We ran DFT (r2SCAN) on AgIn₃ (I4/mmm) and found that its near-Fermi-level density of states (DOS, window half-width ≈ 0.2 eV) is 0.388 states/eV per atom and its mean Fermi velocity ⟨vF⟩ is 13.25 10⁵ m/s.
We ran r2SCAN+rVV10 on W₃Al (Immm) (ε_[001] = +3.6%, uniaxial) and found that its near-Fermi-level density of states (DOS, window half-width ≈ 0.2 eV) is 0.626 states/eV per atom, its mean Fermi velocity ⟨vF⟩ is 4.125 10⁵ m/s, its energy relative to the unstrained structure is 17.08 meV atom⁻¹ and its uniaxial stress (tension positive) is 9.778 GPa.